Computed values

[GGA-PBE] B2 PtAl (space group Pm-3m): volume per atom = 14.7 Å3/atom
[PBE+D3(BJ)] In1 Te1 (space group R3m): density ρ = 5.722 g/cm3, mean NN distance = 2.825 Å, lattice constant a = 4.324 Å, lattice parameter c = 26.07 Å, mean bond length between the Te site and its 3 nearest neighbours = 2.861 Å [experiment: In1 Te1 (I4/mcm): density = 6.29 g/cm³ (298 K)]
[DFT-LDA] PbSn4SeTe4 (space group I4/mmm), +2% biaxial strain in the (001) plane, other dimensions held: E_strained − E_unstrained = 10.02 meV atom⁻¹, average in-plane stress (σ_xx + σ_yy)/2 (tensile > 0) = 2.542 GPa
[r²SCAN+D3(BJ)] ordered Ca0.5Sr0.5SnO3 (space group P4/mmm) (remark: doubtful: it includes the strain energy of another functional's geometry): formation energy per atom = -2.48 eV/atom
[GFN1-xTB (tight binding)] B4N3P (space group Imm2): lowest optical-branch frequency at the BZ center (negative for an imaginary mode) = -319.3 1/cm
[GFN1-xTB (tight binding)] ordered WS1.25Se0.75 (space group Pm), ordering with Pm symmetry, 45% of pairs unlike: volume per atom = 17.7 Å3/atom
[r²SCAN] Zr2Ge2TeO (space group P4mm): volume per atom = 18.7 Å3/atom
[GGA-PBEsol] C5 W1 Zr4 (space group R-3m): density of states within about 0.2 eV of the Fermi energy = 0.238 states/eV per atom
[SevenNet-0 (machine-learned potential)] InAlO3 (space group R32), -1.5% uniaxial strain along [1-100]: volume per atom = 10.9 Å3/atom
[GLLB-SC] theta-Al2O3, uniaxial strain ∥ [010]: +1.6%, transverse dimensions constant: calculated energy gap = 8.10 eV [experiment: unstrained Al2O3 (θ, C2/m): band gap = 7.4 eV]
[rigid-ion Morse (force field)] Ge1 O3 Zn1 (space group R-3), using the ZnSnO3 cell parameters: lowest optical-branch frequency at the BZ center (negative for an imaginary mode) = 88.11 1/cm
[r²SCAN] Ba1 Nb3 O9 Sr2 (space group P4/mmm), +2.4% isotropic strain within the (110) plane: volume per atom = 13.7 Å3/atom
[DFT-LDA] ordered AgIn0.5Ga0.5Te2 (space group Fmm2): formation energy per atom = -0.19 eV/atom
[SCAN] Co1 Ni3 Si4 Ti4 (space group Pm), -1% isotropic strain within the (001) plane: density of states within about 0.4 eV of the Fermi energy = 0.557 states/eV per atom
[GGA-PBEsol] ordered In0.5Ga0.25Al0.25N (space group P21), strained +4.5% in shear between [100] and [010] (remark: without LO-TO splitting): top zone-centre optical mode = 697 1/cm
[MACE-MPA-0 (machine-learned potential)] Ca1 O1 Pd1 S1 (space group Pmmm): lowest optical-branch frequency at the BZ center (negative for an imaginary mode) = -183.1 1/cm